Computed values

Q: What does WC give for Gd2Co7-type La2Ni7?
A: The density of electronic states g(E) within roughly 0.4 eV on either side of the Fermi level is 0.920 states/eV per atom.

Q: What does MACE-MPA-0 (machine-learned potential) give for niobium hafnium oxide (Nb3HfO8) [Imm2]?
A: The B0 is 213 GPa.